| Crystal | Space group | System | Method | Calculated energy band gap [eV] |
|---|---|---|---|---|
| BaAl2SiSe6 | P1 | +2.4% biaxial strain in the (010) plane, other dimensions held | mTASK | 4.5 |
| LaLuS$_2$ | R3m | - | AM05 | 0.0 |